{"compound": "rhombohedral Pt7Ba3B2(10-11) surface", "space_group": "R-3m", "method": "r2SCAN", "surface energy [J/m^2]": 1.05}
{"compound": "monoclinic La3CS2", "space_group": "C2/m", "system": "spin-orbit: if heavy", "method": "r2SCAN", "r2SCAN resistivity of a square wire of width 8 nm at 300 K, including any spin-orbit correction [μΩ cm]": 72.4}
{"compound": "Zr2TaC", "space_group": "R-3m", "system": "(10-11) surface", "method": "r2SCAN", "surface energy [J/m^2]": 1.72}
{"compound": "Ni7Pt", "space_group": "Fm-3m", "method": "r2SCAN", "formation energy from the elements [eV/atom]": -0.04}